Simulation summary

Task: estimate the DD-r2SCAN result for Ti on Hf's site next to Y on Hf's site in monoclinic HfO2 in P21/c (in its lowest form at each charge) (remark: the pair may not be bound; not checked against measurements).
Answer: defect relaxation volume in charge state -2 at E_F = E_VBM 7.9 Å3 and V_rel (q = -2, E_F = CBM) 5.4 Å3

Q: What does r2SCAN meta-GGA give for the Al interstitial in cubic BAs (in the lowest-energy configuration along its migration path) (remark: not checked against measurements)?
A: The defect relaxation volume in charge state +3 at E_F = E_VBM is 17.2 Å3 and the V_rel (q = +3, E_F = CBM) is 13.8 Å3.

Q: What does HSEsol give for a substitutional Sc impurity at the Zr site complexed with a substitutional F impurity at the O site in m-ZrO2 (most stable configuration of each charge state) (remark: not checked against measurements)?
A: The relaxation volume in charge state 0 is -0.1 Å3, the strain derivative of the formation energy in charge state 0 under tensile biaxial strain in the (001) plane is 18 meV/% and the strain coefficient of the formation energy for uniaxial stress along [100], tension positive, charge state q = 0 is -8 meV/%.

Q: What does r2SCAN meta-GGA give for a substitutional Ga impurity at the Si site complexed with a substitutional Cl impurity at the C site in 4H-SiC (most stable configuration of each charge state) (remark: not checked against measurements)?
A: The relaxation volume in charge state 0 is 15.6 Å3, the strain derivative of the formation energy in charge state 0 under tensile biaxial strain in the (001) plane is -466 meV/%, the lowest slope of formation energy vs. tensile strain among defect orientations, uniaxial stress along [100], charge 0 is -201 meV/% and the maximum ∂E_form/∂ε over orientations, uniaxial tension along [100] with lateral relaxation, charge state 0 is -157 meV/%.

Task: estimate the r2SCAN meta-GGA result for a substitutional W impurity at the Hf site complexed with a substitutional Sr impurity at the Hf site in HfZrO4 in Pc (ordered phase of the alloy, minimum-energy defect configuration at each q) (remark: not checked against measurements).
Answer: relaxation volume in charge state 0 9.6 Å3, strain derivative of the formation energy in charge state 0 under tensile biaxial strain in the (001) plane -176 meV/% and strain coefficient of the formation energy for uniaxial stress along [100], tension positive, charge state q = 0 -56 meV/%

Task: estimate the r2SCAN meta-GGA result for the Na interstitial complexed with a substitutional Mg impurity at the Si site in alpha-quartz SiO2 in P3_221 (most stable configuration of each charge state) (remark: depends on the cell's size; not checked against measurements).
Answer: relaxation volume in charge state 0 34.0 Å3

Q: What does r2SCAN meta-GGA give for a missing Ti atom complexed with the H interstitial in TiSi in Pnma?
A: The Ω_rel (supercell size: 192 sites) is -1.2 Å3, the d_min(defect–Ti) is 1.94 Å, the offset of the H atom from the centre of the vacant lattice site is 1.97 Å and the Bader charge of the H defect atom is -0.48 e.

Q: What does HSE06 hybrid DFT give for a missing N atom complexed with a substitutional Ca impurity at the Al site in wurtzite AlN (most stable configuration of each charge state) (remark: not checked against measurements)?
A: The defect relaxation volume in charge state +2 at E_F = E_VBM is 13.2 Å3, the V_rel (q = +2, E_F = CBM) is 27.2 Å3, the rate of change of the formation energy with equibiaxial tensile strain in (001), charge +2, Fermi level at the top of the valence band is -135 meV/%, the strain derivative of the defect formation energy for uniaxial stress along [100] (tensile strain positive), charge state +2, E_F at the VBM, minimum over defect orientations is -51 meV/% and the upper limit over orientations of the formation energy vs. tensile strain slope, uniaxial stress along [100], charge +2, Fermi energy at the valence band edge is -46 meV/%.

Q: What does DD-r2SCAN give for a substitutional Tc impurity at the Al site in α-Al2O3 (most stable configuration of each charge state) (remark: not checked against measurements)?
A: The defect relaxation volume in charge state -1 at E_F = E_VBM is 9.7 Å3 and the V_rel (q = -1, E_F = CBM) is 1.6 Å3.

Q: What does HSE06 hybrid DFT give for a substitutional Sn impurity at the Ga site complexed with a substitutional N impurity at the As site in zinc-blende GaAs (most stable configuration of each charge state) (remark: the pair may not be bound)?
A: The defect relaxation volume in charge state +1 at E_F = E_VBM is -18.1 Å3, the V_rel (q = +1, E_F = CBM) is 0.8 Å3, the rate of change of the formation energy with equibiaxial tensile strain in (001), charge +1, Fermi level at the top of the valence band is 93 meV/%, the strain derivative of the defect formation energy for uniaxial stress along [110] (tensile strain positive), charge state +1, E_F at the VBM, minimum over defect orientations is 43 meV/% and the upper limit over orientations of the formation energy vs. tensile strain slope, uniaxial stress along [110], charge +1, Fermi energy at the valence band edge is 48 meV/%.

Q: What does r2SCAN meta-GGA give for Al on Ge's site next to a vacancy of O in rutile GeO2 in P42/mnm (in its lowest form at each charge) (remark: not checked against measurements)?
A: The defect relaxation volume in charge state +1 at E_F = E_VBM is 1.1 Å3, the V_rel (q = +1, E_F = CBM) is 9.3 Å3, the rate of change of the formation energy with equibiaxial tensile strain in (001), charge +1, Fermi level at the top of the valence band is -10 meV/% and the formation energy strain slope, uniaxial tension ∥ [100], q = +1, E_F − E_VBM = 0 is -3 meV/%.

Task: estimate the DD-r2SCAN result for a substitutional Cu impurity at the Ga site in zinc-blende GaSb (most stable configuration of each charge state) (remark: not checked against measurements).
Answer: defect relaxation volume in charge state -1 at E_F = E_VBM -8.8 Å3, V_rel (q = -1, E_F = CBM) -32.1 Å3, rate of change of the formation energy with equibiaxial tensile strain in (001), charge -1, Fermi level at the top of the valence band 35 meV/%, strain derivative of the defect formation energy for uniaxial stress along [110] (tensile strain positive), charge state -1, E_F at the VBM, minimum over defect orientations -5 meV/% and upper limit over orientations of the formation energy vs. tensile strain slope, uniaxial stress along [110], charge -1, Fermi energy at the valence band edge 39 meV/%

Q: What does DFT (PBEsol) give for interstitial Cr in zinc-blende GaP in F-43m (in the lowest form on its migration path) (remark: not checked against measurements)?
A: The defect relaxation volume in charge state +1 at E_F = E_VBM is 10.5 Å3 and the V_rel (q = +1, E_F = CBM) is 7.1 Å3.

Task: estimate the DD-r2SCAN result for a substitutional Sn impurity complexed with a substitutional Be impurity in diamond (C) (most stable configuration of each charge state).
Answer: relaxation volume in charge state 0 15.8 Å3, strain derivative of the formation energy in charge state 0 under tensile biaxial strain in the (001) plane -826 meV/%, lowest slope of formation energy vs. tensile strain among defect orientations, uniaxial stress along [110], charge 0 -526 meV/% and maximum ∂E_form/∂ε over orientations, uniaxial tension along [110] with lateral relaxation, charge state 0 -292 meV/%

Task: estimate the DD-r2SCAN result for a substitutional S impurity complexed with a substitutional Al impurity in diamond cubic Si in Fd-3m (most stable configuration of each charge state).
Answer: relaxation volume in charge state 0 5.2 Å3, lower bound over defect orientations of the formation energy change per unit tensile biaxial strain in the (001) plane, defect charge 0 -53 meV/%, largest (most positive or least negative) strain derivative of the formation energy among defect orientations, (001) biaxial tension, q = 0 -17 meV/%, lowest slope of formation energy vs. tensile strain among defect orientations, uniaxial stress along [110], charge 0 -62 meV/% and maximum ∂E_form/∂ε over orientations, uniaxial tension along [110] with lateral relaxation, charge state 0 13 meV/%

Q: What does DD-r2SCAN give for a missing Ga atom complexed with a substitutional B impurity at the Ga site in hexagonal GaN (most stable configuration of each charge state) (remark: the spin is unsure; not checked against measurements)?
A: The relaxation volume in charge state 0 is -9.3 Å3, the strain derivative of the formation energy in charge state 0 under tensile biaxial strain in the (001) plane is 157 meV/%, the lowest slope of formation energy vs. tensile strain among defect orientations, uniaxial stress along [100], charge 0 is 10 meV/% and the maximum ∂E_form/∂ε over orientations, uniaxial tension along [100] with lateral relaxation, charge state 0 is 80 meV/%.